| Compound | Symmetry | Theory | Formation energy [eV per atom] | expt. |
|---|---|---|---|---|
| rhombohedral ErBr3 (erbium bromide) | R-3 | vdW-DF3-opt2 | -1.89 | formation enthalpy = -836 kJ/mol |
| ZnNiTcO4 | Imm2 | r2SCAN+U | -1.61 | - |